DFT results

Q: What does r2SCAN+D4 give for ZrTiTe4 (space group P2/m)?
A: The energy barrier for interlayer sliding is 2.91 meV/Å² and the sliding barrier ΔE_slide (larger value if there are two inequivalent gaps) is 2.91 meV/Å².

Task: estimate the r2SCAN meta-GGA result for Ru16SnSi15 (space group Fm-3m).
Answer: E_f -0.6 eV atom⁻¹